Computed values

Compound & Space group & Case & Method & Surface energy [J/m²] \\
\hline
CuBSeS & Cc & (010)-oriented surface & r2SCAN+rVV10 & 0.46 \\
TlNbO4 & C2/c & (010) surface & r2SCAN & 0.35 \\
Ti3MgLa4O12 & P-1 & (112)-oriented surface & r2SCAN & 1.28 \\
arsenic pentasulfide & R3c & (11-20)-oriented surface & r2SCAN & 0.02 \\
hexagonal zirconium monophosphide & - & (10-12)-oriented surface & r2SCAN & 1.69 \\
Zr2Hf & P6/mmm & (11-20)-oriented surface & r2SCAN & 1.96 \\
Ba3Cr2S6 & R-3c & (32-54) surface & r2SCAN & 0.65 \\
Heusler Fe2TiSn & Fm-3m & (111) surface & r2SCAN & 1.94 \\
GaLa4Te3 & P2/c & (10-1)-oriented surface & r2SCAN & 0.54 \\
GeSe2 & R-3m & (0001) surface & r2SCAN+rVV10 & 0.16 \\
Hg4BeS5 & I-4 & (132) surface & r2SCAN & 0.30 \\
fluorite-type Sn2Pt & - & (110)-oriented surface & r2SCAN & 0.65 \\